{"compound": "Rb3Ru2Cl9", "space_group": "P63/mmc, hexagonal", "method": "hybrid DFT (HSE06)", "calculated bandgap energy [eV]": 1.70}
{"compound": "Ca2Hg", "space_group": "Pnma, orthorhombic", "method": "DFT (r2SCAN)", "calculated bandgap energy [eV]": 0.00}
{"compound": "CaMo2O7", "space_group": "P21", "method": "hybrid DFT (HSE06)", "calculated bandgap energy [eV]": 5.10}
{"compound": "Fe2ScF9", "space_group": "P-3m1, trigonal", "method": "r²SCAN+U", "calculated bandgap energy [eV]": 4.38}
{"compound": "Ra2Fe(HP2O7)(P2O7)", "space_group": "P1, triclinic", "method": "hybrid DFT (HSE06)", "calculated bandgap energy [eV]": 4.07}
{"compound": "Sr2Ag2SbP", "space_group": "P-6m2", "method": "hybrid DFT (HSE06)", "calculated bandgap energy [eV]": 0.30}
{"compound": "Rb2CeErSe4", "space_group": "P2/m", "method": "hybrid DFT (HSE06)", "remark": "4f levels left out", "calculated bandgap energy [eV]": 2.84}
{"compound": "Y2MgPt4Ge3", "space_group": "P-4m2, tetragonal", "method": "DFT (r2SCAN)", "calculated bandgap energy [eV]": 0.00}
{"compound": "Ba6BiP3", "space_group": "P21/m", "method": "r²SCAN+rVV10", "calculated bandgap energy [eV]": 0.69}
{"compound": "Sc5Ga2Sb", "space_group": "I4/mcm, tetragonal", "method": "DFT (r2SCAN)", "calculated bandgap energy [eV]": 0.00}
{"compound": "Mg30FeNbO32", "space_group": "P4/mmm", "method": "r²SCAN+U", "calculated bandgap energy [eV]": 1.25}
{"compound": "C12H11BrO4S", "space_group": "P-1, triclinic", "method": "r²SCAN+rVV10", "calculated bandgap energy [eV]": 3.40}
{"compound": "Gd2IrO6", "space_group": "P212121, orthorhombic", "method": "hybrid DFT (HSE06)", "calculated bandgap energy [eV]": 2.22}
{"compound": "rhombohedral alite (tricalcium silicate)", "method": "hybrid DFT (HSE06)", "calculated bandgap energy [eV]": 5.29}
{"compound": "La3PSe2", "space_group": "Immm, orthorhombic", "method": "hybrid DFT (HSE06)", "calculated bandgap energy [eV]": 0.00}
{"compound": "Li4DyY3S8", "space_group": "R-3m, rhombohedral", "method": "hybrid DFT (HSE06)", "remark": "4f levels left out", "calculated bandgap energy [eV]": 2.88}